At the r2SCAN+rVV10 level, the (11-1) C₆H₈Ag₂N₄O₆S surface (P-1, #2) (terminated by H (out of AgCHO), with HO (out of HO₂), a half-occupied layer of H, CNO, a half-occupied layer of H, O (out of HO₂), AgH, CH₂N₂SO, C, AgCO (out of AgCHO) and H beneath) shows a tensile surface stress averaged over directions of 0.2 N/m.